InSbSeTe2 (R3m, rhombohedral) by vdW-DF2 (remark: doubtful: it includes the strain energy of another functional's geometry) => energy measured from that of the R-3m ordering with an unlike-pair fraction of 33% -0.874 meV/atom